First-principles data

formula & case & method & remark & Si 2p core-level shift (CLS) referenced to the same atom in the defect-free cell [eV] \\
\hline
nitrided SiO2 on the (0001) and (000-1) faces of 4H-SiC & Si atom (bonded to 2 O at 1.62 to 1.63 Å and 2 N at 1.67 to 1.92 Å; 2.5 Å from the defect's centre; 1.7 Å into the amorphous SiO2 from the interface at the Si face (0001) of 4H-SiC) at an O vacancy (charge +2; 3.9 Å into the amorphous SiO2 from the interface at the Si face (0001) of 4H-SiC) in a stack & r2SCAN ΔSCF on HSE06 geometries & atoms' shifts narrowly missed their lab check; one small model of the interface; the frozen core made Si's shifts 12% too large in test molecules; not converged with the cell's size & 1.25 \\